DFT results

We ran PBE+D3(BJ) on a sheet of WTa2S6 [Cm, monoclinic] (1 monolayer) and found that its mean nearest-neighbour (NN) spacing is 2.433 Å, its separation of the outermost nuclei along the surface normal is 3.129 Å and its unit-cell parameter a is 5.660 Å.